DFT results

Within MACE-MPA-0 (machine-learned potential), Ba2TiNbO6 (P4/mmm) (remark: without LO-TO splitting) is found to have an ω_max(Γ) of 463 cm^-1.
ScSn2BiO6 (Imm2) was studied in SevenNet-0 (machine-learned potential) (remark: without LO-TO splitting), where its ω_max(Γ) equals 663 cm^-1.